DFT results

We ran DFT (r2SCAN) on hexagonal Y<sub>2</sub>In (P-62m) and found that its net magnetic moment is 0.50 μB per atom.
When tetragonal LaZrGe (I4/mmm) is calculated with DFT (r2SCAN), the mean interband ε2 from 800 to 2500 nm is 22.
We ran DFT (r2SCAN) on Hf2Ti4Al3N3 (C2/c) and found that its electrons per atom (filled shells, N 2p) is 4.1 and its band centre from the Fermi level (filled shells, N 2p) is -5.54 eV.
When cubic ScIr<sub>3</sub>B (Pm-3m) is calculated with DFT (r2SCAN), the unscreened plasma energy of free electrons is 4.05 eV, the lowest plasmon is 14.37 eV, the sunlight absorbed by an opaque piece is 51 %, the daylight through a 10 nm film is 24 % and the mean interband ε2 from 800 to 2500 nm is 16.
When orthorhombic MgRhSi<sub>2</sub> (Cmcm) is calculated with DFT (r2SCAN), the resistivity times mean free path along worst axis is 22.4 ×10⁻¹⁶ Ω m².
When tetragonal YTi<sub>4</sub>Ru<sub>5</sub> (P4/mmm) is calculated with DFT (r2SCAN), the interband ε2 (0.5 eV) is 28, the interband ε2 (0.75 eV) is 24, the interband ε2 (1 eV) is 22, the interband ε2 (1.25 eV) is 23, the interband ε2 (1.5 eV) is 26 and the interband ε2 (2 eV) is 36.
We ran r2SCAN+U+rVV10 on Mn5CrO12 (C2/m) and found that its field gradient Vzz (Cr) is 11.5 ×10²¹ V/m², its field gradient's asymmetry (Cr) is 0.00, its quadrupole coupling size (Cr) is 41.7 MHz and its highest NQR line (Cr) is 20.8 MHz.
We ran DFT (r2SCAN) on orthorhombic Ba<sub>3</sub>Pt<sub>2</sub>In<sub>9</sub> (Immm) and found that its interband ε2 (3 eV) is 12 and its interband ε2 (5 eV) is 5.3.
We ran DFT (r2SCAN) on monoclinic BaCuPdF<sub>6</sub> (C2) and found that its hole mass (at 15° from a) is 46 m_e.
We ran DFT (r2SCAN) on FeRu5 (Amm2) and found that its mean Bader charge (Fe) is 0.44 e and its mean Bader charge (Ru) is -0.09 e.
When orthorhombic Ba<sub>7</sub>Pd<sub>2</sub>Ag<sub>2</sub> (Imm2) is calculated with DFT (r2SCAN), the plasma frequency is 1.63 eV, the rms Fermi velocity is 2.30 ×10⁵ m/s, the resistivity times mean free path is 46.1 ×10⁻¹⁶ Ω m², the lowest plasma frequency is 1.61 eV, the highest plasma frequency is 1.67 eV and the resistivity times mean free path along best axis is 44.4 ×10⁻¹⁶ Ω m².
We ran DFT (r2SCAN) on rhombohedral Au<sub>3</sub>InGa<sub>7</sub> (R-3c) and found that its colour CIELAB (L*) is 90, its colour CIELAB (a*) is 0.00, its colour CIELAB (b*) is 2 and its colour CIELAB (C*) is 2.
When monoclinic lutetium sesquioxide is calculated with DFT (r2SCAN), the bulk over shear modulus is 2.21, the longitudinal sound speed is 5.16 km/s, the transverse sound speed is 2.74 km/s, the mean sound speed is 3.07 km/s, the Debye temperature is 390 K and the minimum lattice thermal conductivity is 1.1 W/(m K). As measured, Lu2O3 (Mn2O3 type, Ia-3) has a longitudinal speed of sound of 5.073 km/s (polycrystal, 293 K, 96% dense, resonance), a transverse speed of sound of 2.772 km/s (polycrystal, 293 K, 96% dense, resonance) and a Debye temperature of 376.1 K (polycrystal, 293 K, from elastic constants, 96% dense).
When monoclinic La<sub>6</sub>IrPt<sub>2</sub>Br<sub>3</sub> (C2/m) is calculated with r2SCAN+rVV10, the resistivity times mean free path along worst axis is 111 ×10⁻¹⁶ Ω m².
When monoclinic FeBrO<sub>2</sub> (P2/c) is calculated with hybrid DFT (HSE06), the calculated least direct gap is 1.11 eV.
We ran r2SCAN+rVV10 on monoclinic C<sub>12</sub>H<sub>9</sub>Cl<sub>2</sub>N<sub>5</sub>OZn<sub>2</sub> (C2/c) and found that its electrons per atom (filled shells, N 2p) is 3.6, its band centre from the valence band top (filled shells, N 2p) is -4.26 eV, its electrons per atom (filled shells, H 1s) is 0.7, its band centre from the valence band top (filled shells, H 1s) is -5.72 eV, its electrons per atom (filled shells, Cl 3p) is 5.7 and its band centre from the valence band top (filled shells, Cl 3p) is -0.90 eV.
We ran r2SCAN+rVV10 on rhombohedral RbNaAl<sub>2</sub>Br<sub>8</sub> (R-3) and found that its electrons per atom (filled shells, Rb 4p) is 6.0, its band centre from the valence band top (filled shells, Rb 4p) is -9.11 eV, its electrons per atom (filled shells, Al 3p) is 1.6, its electrons per atom (filled shells, Br 4p) is 5.5 and its band centre from the valence band top (filled shells, Br 4p) is -1.22 eV.
We ran r2SCAN + SOC on orthorhombic Rb<sub>2</sub>AuSb (Cmcm) and found that its valence spin splitting is 0.00 meV, its valence spin splitting coefficient α is 0.00 eV Å, its conduction spin splitting is 0.00 meV and its conduction spin splitting coefficient α is 0.00 eV Å.
When tetragonal Y<sub>2</sub>Pt<sub>4</sub>Al<sub>3</sub>Ge (P-4m2) is calculated with DFT (r2SCAN), the states at Fermi level with spin-orbit coupling is 0.33 per eV per atom.
When monoclinic magnesium sulphite (P2<sub>1</sub>/c) is calculated with r2SCAN shifted to the HSE06 gap, the refractive index at long wavelengths is 1.67, the electronic permittivity is 2.79, the refractive index at 589 nm is 1.69, the birefringence at long wavelengths is 0.076, the birefringence at 589 nm is 0.079 and the Abbe number is 55.
When monoclinic LiNpClF<sub>4</sub> (C2/m) is calculated with r2SCAN+U, the energy above hull is 19 meV/atom and the density is 4.93 g/cm³.
We ran r2SCAN+rVV10 on monoclinic tantalum(IV) iodide (C2/m) and found that its formation energy is -0.52 eV per atom.
When trigonal Rb<sub>2</sub>Fe<sub>4</sub>O<sub>7</sub> (P-31m) is calculated with r2SCAN+U, the field gradient Vzz (Rb) is -8.35 ×10²¹ V/m², the field gradient's asymmetry (Rb) is 0.00, the quadrupole coupling size (Rb) is 27.0 MHz and the highest NQR line (Rb) is 13.5 MHz.
We ran r2SCAN+U on CuMg30CrO32 (P4/mmm) and found that its net magnetic moment is 0.05 μB per atom.